According to DFT-r2SCAN, In3Ga2Sb5 (R3m) has a volume of 32.7 Å³/atom.

At the vdW-DF2 level, In₄N₂PAs (I4̄, No. 82) (biaxially strained by +3% in the (001) plane) shows a volume of 23.4 Å³/atom.

According to DFT-r2SCAN, Nb₄AlSiC₂ (P6̄m2, No. 187) has a volume of 14.2 Å³/atom.

According to DFT-PBEsol, RaSrS₂ (R3̄m, No. 166) has a volume of 30.5 Å³/atom.